{"compound": "copper(II) oxide", "space_group": "P63mc", "method": "PBE+D4", "remark": "doubtful", "net magnetic moment μ [μB/atom]": 0.11}
{"compound": "Mn2Fe3Pt4Ni3", "space_group": "Amm2", "method": "rSCAN", "net magnetic moment μ [μB/atom]": 1.76}
{"compound": "PtFe", "space_group": "R-3m", "experiment": "PtFe (L1_0, P4/mmm): saturation moment per atom 1.7 μB (approximate value, magnetometry)", "method": "DFT-PBEsol", "remark": "not the ground state", "net magnetic moment μ [μB/atom]": 0.00}
{"compound": "SrFe2ZrO6", "space_group": "P4/mmm", "system": "at p = 6 GPa", "method": "DFT (LDA)", "net magnetic moment μ [μB/atom]": 0.30}
{"compound": "MnFeCo2Ni4", "space_group": "Pmm2", "system": "[010]–[001] shear strain: +4.5%", "method": "optB86b-vdW", "net magnetic moment μ [μB/atom]": 1.35}
{"compound": "NaFeAsO4", "space_group": "Pnma", "method": "DFT (r2SCAN)", "remark": "not the ground state", "net magnetic moment μ [μB/atom]": 0.57}
{"compound": "CaCu5-type LaCo5", "experiment": "saturation moment per atom 1.18 μB (CaCu5 type, 4.2 K)", "method": "LAK", "net magnetic moment μ [μB/atom]": 1.27}
{"compound": "Mn6Ga2CN", "space_group": "P4/mmm", "system": "under uniaxial strain of -0.75% in the [001] direction", "method": "DFT-PBE", "net magnetic moment μ [μB/atom]": 0.71}
{"compound": "triiron aluminide", "space_group": "Fm-3m", "experiment": "saturation moment per atom 1.3 μB", "method": "DFT (LDA)", "net magnetic moment μ [μB/atom]": 1.33}
{"compound": "spinel manganese gallium oxide", "method": "DFT-PBEsol", "remark": "not the ground state", "net magnetic moment μ [μB/atom]": 0.71}
{"compound": "La4Co3O10", "space_group": "I4/mmm", "method": "DFT-PBEsol", "remark": "doubtful", "net magnetic moment μ [μB/atom]": 0.22}
{"compound": "FeGeSi", "space_group": "Cmmm", "system": "-2% equibiaxial strain in (001)", "method": "DFT-PBEsol", "net magnetic moment μ [μB/atom]": 0.33}
{"compound": "KFe2O3", "space_group": "C2/m", "method": "PBE+U", "net magnetic moment μ [μB/atom]": 0.17}
{"compound": "Fe3NiCr2O8", "space_group": "C2/m", "method": "DFT (r2SCAN)", "net magnetic moment μ [μB/atom]": 0.24}
{"compound": "VPtS2Se2", "system": "2D form, with the lattice vectors of SnPtS2Se2", "method": "DFT-PBEsol", "net magnetic moment μ [μB/atom]": 0.17}
{"compound": "Mg2Mn2B", "space_group": "Cmcm", "method": "DFT-PBE", "net magnetic moment μ [μB/atom]": 0.82}
{"compound": "GeFe2O4", "space_group": "Fd-3m", "system": "ferromagnetic (001) planes stacked antiferromagnetically", "method": "LDA+U", "net magnetic moment μ [μB/atom]": 0.00}
{"compound": "Cu2CoSiS4", "space_group": "I-42m", "system": "+1.6% biaxial strain in the (001) plane", "method": "HSEsol", "net magnetic moment μ [μB/atom]": 0.00}
{"compound": "MnFeNi2", "space_group": "I-4m2", "system": "+3.6% (001) biaxial strain, out-of-plane dimension fixed", "method": "DFT-PBE", "remark": "not the ground state", "net magnetic moment μ [μB/atom]": 1.84}
{"compound": "MnPtCo2Ni4", "space_group": "Pmm2", "system": "with the lattice vectors of MnFeCo2Ni4", "method": "AM05", "net magnetic moment μ [μB/atom]": 0.70}
{"compound": "monoclinic sodium nickelate", "system": "-1.2% equibiaxial strain in (001)", "method": "DFT (r2SCAN)", "net magnetic moment μ [μB/atom]": 0.25}
{"compound": "Fe4ZnB4Si", "space_group": "Cmmm", "system": "spins alternating (001) planes", "method": "PW91", "net magnetic moment μ [μB/atom]": 0.00}
{"compound": "WReS3Se", "space_group": "P3m1", "method": "DFT (LDA)", "net magnetic moment μ [μB/atom]": 0.00}
{"compound": "Rb2Mn2FeO4", "space_group": "C2/c", "method": "PBE+U", "net magnetic moment μ [μB/atom]": 0.00}